Within r2SCAN+rVV10, the (10-10) surface of WCoGe (P-62m) (5.2 Å film) is found to have a density of states within about 0.2 eV of the Fermi energy of 0.521 states/eV per atom, a spin polarization P close to the Fermi level of 45.78 % and a maximum local spin moment of 1.730 μB.
Cs2BaSn2S4 (C2/m) was studied in r²SCAN, where its calculated Eg equals 1.12 eV.
Within r²SCAN, a Sc-on-Ti substitution in Ti4As3 (I-43d, No. 220) (1-in-16 replacement) is found to have a lattice parameter along the a axis of 7.692 angstrom, a mean dopant-site bond length (CN = 9) of 2.796 angstrom and a volume change per atom of 1.179 %.
A neutral vacancy on the Ca sublattice (site 1 of 2) in Ca3MgIn12 (P4/mmm, No. 123) (32-site supercell, all Δμ = 0 relative to the elemental phases) was studied in HSE06 (remark: doubtful: it includes the strain energy of another functional's geometry), where its E_form equals 1.77 eV.
MoFe2Al (110) (Fm-3m, No. 225) (10.2 Å thin film) was studied in LDA (remark: not the ground state; doubtful: it includes the strain energy of another functional's geometry), where its surface formation energy equals 2.62 J/m^2.
Within N12, La2Ni2Ga (P4/mbm, No. 127) is found to have a density of states within about 0.4 eV of the Fermi energy of 0.744 states/eV per atom.
A neutral Mg-on-Ni antisite in Mg2Ni3B (R-3m, No. 166) (24-atom simulation cell) was studied in HSE06, where its density of states within about 0.4 eV of the Fermi energy equals 0.289 states/eV per atom.
Within SevenNet-l3i5 (machine-learned potential), Mg5Zn7Ge6O24 (P1, No. 1) is found to have an E_form of -1.89 eV/atom.
Pb3Sn2Se2Te3 (11-20) (R3m, No. 160) (8.8 Å thin film) was studied in HSEsol (remark: doubtful: it includes the strain energy of another functional's geometry), where its surface formation energy equals 0.29 J/m^2.
RuInO4 (010) (P2/c, No. 13) (11.4 Å thin film) was studied in optB88-vdW (remark: not the ground state; doubtful: it includes the strain energy of another functional's geometry), where its surface formation energy equals 1.13 J/m^2.
Within MACE-MPA-0 (machine-learned potential), Zn substituting for Si (9-fold site) in Ta5Si3 (Fmmm) (1 in 12) is found to have an energy of substitution of 1.71 eV.
InGa4As3Sb2 (11-20) (R3m, No. 160) (6.3 Å thin film) was studied in PBEsol, where its ionization energy equals 4.84 eV.
CeY2In3 (P4/mmm, No. 123) was studied in PBEsol (remark: doubtful: a reported test of magnetic order or of stability may not show what is said of it), where its lattice parameter along the a axis equals 3.431 angstrom and its lattice parameter c equals 13.04 angstrom.
Re substituting for W in WAl5 (P6322) (1 in 6) was studied in MS0, where its density of states within about 0.4 eV of the Fermi energy equals 0.195 states/eV per atom.
Within BLYP, a Pb-on-Ge substitution in GeCu2O4 (C2/c, No. 15) (1-in-4 replacement) is found to have a total magnetic moment per cell of 0.001 μB and a maximum local spin moment of 0.547 μB.
Ta substituting for Fe in L10 NiFe (P4/mmm) (1 in 16) was studied in r²SCAN, where its density of states within about 0.4 eV of the Fermi energy equals 0.604 states/eV per atom, its spin polarization P close to the Fermi level equals -50.74 %, its total magnetic moment per cell equals 51.51 μB and its maximum local spin moment equals 3.055 μB.
Within rVV10, a neutral Mo-on-S antisite (site 6 of 7) in TiMo3S7Te (P3m1) (36-atom cell, from the pure elements) is found to have an E_form of 4.93 eV.
Pb substituting for Al in B2 IrAl (Pm-3m) (3.12% Pb) was studied in TM, where its density of states within about 0.4 eV of the Fermi energy equals 0.401 states/eV per atom.
An Al-on-Sn substitution (next to 6 Se) in Zr2Sn2SSe7 (P3m1, No. 156) (with 12.5% aluminum) was studied in r2SCAN+D3(BJ), where its calculated largest Eg near the Fermi energy equals 0.595 eV and its calculated electronic gap between occupied and empty levels equals 0.000 eV.
Within PET-OMat-S (machine-learned potential), a neutral Al-on-Mn antisite in MnCo2Al3 (P4/mmm, No. 123) (24-site supercell, all Δμ = 0 relative to the elemental phases) is found to have an E_form of 0.87 eV.
SrMgHfPt2 (I-4m2, No. 119) was studied in PBEsol, where its E_form equals -0.77 eV/atom.
Y8Al (110) (I4/mmm, No. 139) (7.4 Å thin film) was studied in rMS-RPBEl, where its workfunction equals 2.85 eV.
Neutral Li at an interstitial site in Sc2PAs (R-3m, No. 166) (28-site supercell, all Δμ = 0 relative to the elemental phases) was studied in HSE06 (remark: doubtful: it includes the strain energy of another functional's geometry), where its E_form equals 0.62 eV.
A Ta-on-Ni substitution in BaNiO3 (P63mc, No. 186) (1-in-6 replacement) was studied in PBEsol, where its energy of substitution equals -6.09 eV.
Within HSE06, an In-on-Hg substitution in HgZnSe2 (I-42d, No. 122) (1-in-10 replacement) is found to have an energy of substitution of 0.13 eV.
Mn2AlSi (100) (I4/mmm, No. 139) (5.6 Å thin film) was studied in PBEsol, where its density of states within about 0.2 eV of the Fermi energy equals 0.724 states/eV per atom, its spin polarization P close to the Fermi level equals 5.46 % and its maximum local spin moment equals 2.836 μB.
Experiment gives PuP (Fm-3m) a band gap of 0 eV (a metal, no gap). Within MGGAC, rock-salt PuP is found to have a calculated Eg of 0.00 eV.
Within r²SCAN, Ag2In (Pnma, No. 62) is found to have a density of states within about 0.4 eV of the Fermi energy of 0.275 states/eV per atom.
NbNiGe (Pnma) was studied in WC (remark: doubtful: it includes the strain energy of another functional's geometry), where its E_form equals -0.53 eV/atom.
Within r2SCAN+SOC, V4WRu (100) (Cmmm, No. 65) (8.4 Å thin film) is found to have a workfunction of 4.73 eV.
HfTiN2Se (C2/m, No. 12) was studied in rVV10, where its density of states within about 0.4 eV of the Fermi energy equals 0.109 states/eV per atom.
LaScAs2Te2 (Pmn21, No. 31) was studied in r²SCAN (remark: doubtful), where its electron band mass equals 0.37 m0.